Simulation summary

C3GeSi3Sn (space group P3m1, trigonal), +1.6% axial strain in the [11-20] direction | DFT-PBE | V/N 14.4 A^3/atom
Si2TaZr (space group Pmmm, orthorhombic) | DFT-PBE | V/N 17.0 A^3/atom
AlTiW (space group P-6m2, hexagonal) | DFT (r2SCAN) | V/N 15.8 A^3/atom
SiGe (space group C2/c), at 0.5 GPa | DFT (r2SCAN) | V/N 21.2 A^3/atom